| compound | system | method | remark | result |
|---|---|---|---|---|
| (110) face of bare copper | ordered monolayer of the thiol C6H6S (R-SH → RS* + ½ H2, R = phenyl) | BEEF-vdW on rev-vdW-DF2 geometries | not checked against measurements; without the metal adatoms that real thiolates bind; a thicker slab binds a little more weakly; a small difference, which magnifies errors; at one density or more, a ring has leant over, and binds through its carbons | incremental reaction energy per added molecule (3.19 → 3.72 nm⁻², negative if exothermic) -1.2 eV |
| amorphous multicomponent oxide with In, Ga and Zn cations in a mole ratio of 3:1:1 | Ga atom (with a share of the trapped electrons; neighbours O at 1.89, 1.89 and 1.93 Å; nearest metal Ga at 2.45 Å; 4.5 Å from the defect) at interstitial H (charge -1; as a hydroxyl; nearest metals Zn at 2.5 Å, In at 2.6 Å, In at 2.6 Å, Ga at 2.6 Å and In at 2.9 Å) | LAK ΔSCF on r2SCAN geometries | not checked against measurements; a learned potential made the glass; metals trap two of the electrons, and in HSE06 such forms are almost never as stable as charge +1; includes a lasting rearrangement of the glass; without the cell's charged background, about 0.2 eV higher per unit of positive charge | Ga 2p core-level shift (CLS) from the mean Ga binding energy in the pristine film -0.47 eV |
| gas-phase ion-pair formation e⁻ + WCl5(OSiMe3) → WCl4(OSiMe3)⁺ + Cl⁻ + e⁻ | - | B2GP-PLYP-D3(BJ)//ωB97X-D3(BJ) | not checked against measurements | thermodynamic threshold (T = 0 K) 6.54 eV |
| EtOH adsorbed on bare amorphous HfO2 | coverage 0.84 per nm², intact | ωB97M-V//r2SCAN+rVV10 | not checked against measurements; one small patch, and a learned potential made the glass; at best metastable, as a reacted form is lower in r2SCAN+rVV10 | adsorption energy (negative if bound) -1.97 eV |